Simulation summary

ordered W₀.₅Mo₀.₅S₀.₅Te₁.₅ (P3m1), neutral W monovacancy (next to 3 S and 3 Te), 48-atom supercell | HSE06 | theoretical energy separation between the highest filled and lowest empty states 0.097 eV
Ta₄Nb₁₁MoAs₂P₁₄ (Imm2) | optB86b-vdW | theoretical energy separation between the highest filled and lowest empty states 0.000 eV
BaPdAsO₅ (C2/c), C incorporated on the As sublattice, 1 out of 4 | HSE06 | theoretical energy separation between the highest filled and lowest empty states 1.441 eV | maximum site-projected spin moment 0.489 μB
WAlO₄ (C2/m), Mg incorporated on the W sublattice, x_Mg = 25% | r2SCAN+D3(BJ) | theoretical energy separation between the highest filled and lowest empty states 0.000 eV
MgNi₄O₈ (R-3m), Se incorporated on the O sublattice (3-fold site), 1 out of 16 | optPBE-vdW (remark: not the ground state) | theoretical energy separation between the highest filled and lowest empty states 0.000 eV
CsGaBiH (P3m1), neutral Cs monovacancy, 36-atom supercell | PBEsol | theoretical energy separation between the highest filled and lowest empty states 0.000 eV
In₂AlAs₂Sb (Cm), Se incorporated on the As sublattice (site 2 of 4), x_Se = 25% | WC | theoretical energy separation between the highest filled and lowest empty states 0.000 eV
PbBAsO₅ (P3₁), neutral interstitial B, 24-atom supercell | LMBJ | theoretical energy separation between the highest filled and lowest empty states 2.201 eV
ordered Hg₀.₂₅Zn₀.₇₅Te (R3m), Al incorporated on the Zn sublattice (site 3 of 3), x_Al = 16.7% | TASK | theoretical energy separation between the highest filled and lowest empty states 0.000 eV
GaAl₂N₂P (P1), neutral Al monovacancy (site 2 of 4), 24-atom supercell | OFR2 | theoretical energy separation between the highest filled and lowest empty states 0.000 eV
ordered MoS₀.₂₅Se₀.₂₅Te₁.₅ (P1), Sc incorporated on the Mo sublattice (site 2 of 4), 1 out of 16 | rVV10 (remark: doubtful: it relaxed to a cell whose proportions differ from the given one's by over 8%) | theoretical energy separation between the highest filled and lowest empty states 0.000 eV
Ag2HgGeS4 (I-42m), P substituting for S, 1 in 16 | GAM | theoretical energy separation between the highest filled and lowest empty states 0.000 eV
double perovskite Sr₂CoTeO₆ | PBEsol | theoretical energy separation between the highest filled and lowest empty states 0.136 eV
WMo3SSe7 (Pm), Sb substituting for Mo (site 1 of 3), 1 in 12 | DD-PBE0 (remark: doubtful: the run may have ended in a false, metastable or unconverged electronic or spin state) | theoretical energy separation between the highest filled and lowest empty states 0.000 eV | total magnetic moment per cell 0.500 μB | maximum site-projected spin moment 0.140 μB
tetragonal lanthanum orthovanadate (I4₁/amd), K incorporated on the vanadium sublattice, 1 out of 6 | DD-PBE0 | theoretical energy separation between the highest filled and lowest empty states 3.307 eV | total magnetic moment per cell 4 μB | maximum site-projected spin moment 0.863 μB
SbTe (P-3m1), Pt substituting for Sb (site 3 of 3), 1 in 18 | rVV10 | theoretical energy separation between the highest filled and lowest empty states 0.000 eV